bilayer of α-In2Se3-type In2Te3 (fourfold side up) on α-In2Se3-type In2Te3 (fourfold side down) midway between AbBcA BcAaB and AbBcA CaBbC stacking, stacking order: bottom → top, anions: uppercase by r²SCAN+rVV10 (remark: not checked against measurements; a layer's own planes slip at some shifts, so it may keep its form only by symmetry) -> energy relative to AbBcA BcAaB stacking 33.98 meV per unit cell, interlayer spacing between the facing atomic planes 3.388 Å